Simulation summary

optPBE-vdW run on chromium silver cadmium selenide Cr₄AgCdSe₈ (F-43m, No. 216) finished: near-Fermi-level density of states (DOS, window half-width ≈ 0.4 eV) = 0.359 states/eV per atom, electron spin polarization in an energy window around EF = 67.45 %, largest atomic spin magnetic moment = 2.939 Bohr magnetons
PBEsol run on NiCu₃Al₈ intermetallic (C222, No. 21), external pressure of 12 GPa finished: near-Fermi-level density of states (DOS, window half-width ≈ 0.4 eV) = 0.358 states/eV per atom
TM run on Ti2CrPt9 (P4/mmm), -3% biaxial strain in the (110) plane finished: near-Fermi-level density of states (DOS, window half-width ≈ 0.4 eV) = 0.641 states/eV per atom, electron spin polarization in an energy window around EF = 42.54 %, largest atomic spin magnetic moment = 3.078 Bohr magnetons
LDA run on NbCuNi intermetallic (Pma2, No. 28) finished: near-Fermi-level density of states (DOS, window half-width ≈ 0.4 eV) = 1.323 states/eV per atom
WC run on copper silicide Cu₁₂Si₅ (R32, No. 155) finished: near-Fermi-level density of states (DOS, window half-width ≈ 0.4 eV) = 0.291 states/eV per atom
optB86b-vdW run on CrPd₁₂ intermetallic (Im-3, No. 204) (remark: not the ground state) finished: near-Fermi-level density of states (DOS, window half-width ≈ 0.4 eV) = 1.450 states/eV per atom, electron spin polarization in an energy window around EF = 21.75 %, largest atomic spin magnetic moment = 1.791 Bohr magnetons
v2-sregTM run on Cu₄Al intermetallic (P2₁3, No. 198), ε_biax = +2% in the (110) plane (remark: doubtful) finished: near-Fermi-level density of states (DOS, window half-width ≈ 0.4 eV) = 0.306 states/eV per atom
PBEsol run on ordered FePd₆Zn₀.₅Hg₀.₅ (I4/mmm, No. 139), non-spin-polarized finished: near-Fermi-level density of states (DOS, window half-width ≈ 0.4 eV) = 1.538 states/eV per atom, energy difference E − E(FM start) = 1261 meV per Fe atom